First-principles data

| Formula | Space group | Method | Result | measured |
|---|---|---|---|---|
| potassium nitrite | #8 | r2SCAN, of the electrons alone, at long wavelengths | double refraction 0.227; n 1.453 | KNO2 (R-3m): refractive index 1.4 (at 589 nm, along c) |
| SrPb(CN₂)₂ | #26 | DFT-r2SCAN | ΔE_f -0.46 eV per atom | - |
| LiCaSi | #187 | r2SCAN+rVV10 | mean atomic volume 20.9 Å^3/atom | - |
| InGaS2 | P-1 | DFT-HSE06 | computed smallest direct gap 2.73 eV | - |